Crystal  Case  Functional  Remark  ΔE$_{rxn}$ per molecule (vs uncoated surface + gas, negative if favourable) [eV]
pristine (10-10) face of GaN  ordered monolayer of the carboxylic acid C7H5F9O2 (R-COOH → RCOO* + H*, R = 1H,1H,2H,2H-perfluorohexyl, H* on a surface anion), 2.43 × 10¹⁴ molecules/cm², 2 per cell  optB88-vdW on rev-vdW-DF2 geometries  not checked against measurements  -4.25
Si(111), with one OH on each top Si atom  ordered monolayer of the aminosilane C12H29NSi (O-H* + R-SiMe2(NMe2) → O-SiMe2R* + HNMe2, R = octyl), 3.13 × 10¹⁴ molecules/cm², 2 per cell  BEEF-vdW on rev-vdW-DF2 geometries  not checked against measurements; includes a rearrangement of the surface  -0.60